First-principles data

When Nb2SeS (Pmm2) (Pmm2 ordered phase, 50% dissimilar pairs) is calculated with GFN1-xTB (tight binding) (remark: doubtful: it includes the strain energy of another functional's geometry), the energy relative to the Pmm2 ordering with 25% unlike pairs is -9.058 meV/atom.